Simulation summary

1. amorphous InGaZnO4, O atom (of a hydroxyl; neighbours Zn at 1.98 Å (which has 4 O), In at 2.32 Å (6 O), In at 2.37 Å (7 O); H at 0.990 Å; 0.99 Å from the defect) at interstitial H (charge -1; as a hydroxyl; nearest metals In at 2.6 Å, Zn at 2.6 Å, Ga at 2.7 Å, In at 2.7 Å and In at 2.7 Å): r2SCAN (remark: such values missed their lab check; a learned potential made the glass; metals trap two of the electrons, and in HSE06 such forms are almost never as stable as charge +1) quadrupole coupling C_Q of ¹⁷O -4.65 MHz, field-gradient asymmetry η 0.69